First-principles data

crystal  space group  system  theory  remark  energy of substitution [eV]
Bi5 La3 Mg1  P63/mcm  germanium substituting for bismuth (GeBi) (8-fold site), substituted fraction x = 1/20  hybrid DFT (HSE06)  -  0.91
2H-molybdenum ditelluride  P63/mmc  iridium substituting for molybdenum (IrMo), substituted fraction x = 1/8  PET-OMat-S (machine-learned potential)  doubtful: it includes the strain energy of another functional's geometry  1.47